Calculated properties

r2SCAN run on Rh2CuIn (P4/mmm) finished: CIELAB lightness L* = 79, a* = 0.00, b* (CIELAB color) = 1, CIE 1976 a,b chroma = 1
r2SCAN+U run on SmCrO4 (I4122) finished: average Sm Bader charge = 2.28 e, average Cr Bader charge = 2.11 e, average O Bader charge = -1.10 e
r2SCAN run on Li2TiN2 (No. 164) finished: hole effective mass m_h* in the (001) plane = 0.34 m_e, c-axis hole effective mass = 4.8 m_e
r2SCAN+rVV10 run on C14H8N6Ni2 (No. 15) finished: C11 = 48.9 GPa, C12 = 19.3 GPa, C13 = 23.2 GPa, C22 = 40.7 GPa, C23 = 18.4 GPa, C33 = 29.1 GPa